Calculated properties

Calculations on the LaGaO₃/LaScO₃ interface, pseudomorphic on BaTiO₃(001) with a dielectric-dependent hybrid + spin-orbit coupling (remark: this method failed a lab check: barrier for electrons) yield an electron barrier from the first layer into the second of 0.747 eV.
Calculations on GaAs(110) [F4̄3m] on WSe₂(0001) [P6₃/mmc] with r2SCAN+rVV10 yield a work of separation of 0.25 J/m², a shortest distance across of 3.50 Å and an interface dipole of 0.02 eV.